Computed values

According to r²SCAN+rVV10, CsSr10SnSb9 (Iba2) has a calculated band gap of 0.68 eV.

According to r²SCAN, CaAlB3O7 (P3m1) has a shear modulus of 100 GPa and a Young's modulus of 250 GPa.

According to r²SCAN with independent particles and HSE06's gap, at long wavelengths, CaLaZnNbN4 (I-4) has a long-wave birefringence by independent particles of 0.193 and a long-wave refractive index by independent particles of 2.58.

According to r²SCAN, a RbWSbO6(100) slab (Ima2) has an ionization energy of 5.97 eV.